Computed values

Compound & System & Functional & Remark & Initial-state Ga 1s core-level binding energy shift relative to the Ga average in the defect-free film [eV] & Defect-induced initial-state shift in the Ga 1s binding energy of the same atom [eV] \\
\hline
InGaZnO$_{4}$ in the amorphous state & Ga atom (bonded to 4 O; 2.61 Å from the defect) at interstitial H (charge -1; as H on metal; nearest metals In at 1.9 Å, In at 2.2 Å, Ga at 2.6 Å, Ga at 2.6 Å and Zn at 2.8 Å) & DFT (r2SCAN) & not checked against measurements; a learned potential made the glass; usually not the lowest form at this charge; without the cell's charged background, about 0.2 eV higher per unit of positive charge; with the core hole its sign may differ & 0.37 & 0.06 \\